DFT results

Within r²SCAN, TaW2Mo (Immm) (at 8 GPa) is found to have a lowest Γ-point phonon frequency excluding acoustic modes (imaginary reported as negative) of 159.8 cm^-1. Within MACE-MPA-0 (machine-learned potential), Ba2CuO3 (Immm) (+1.5% biaxial strain in the (001) plane, other dimensions held) is found to have a lowest Γ-point phonon frequency excluding acoustic modes (imaginary reported as negative) of 80.65 cm^-1.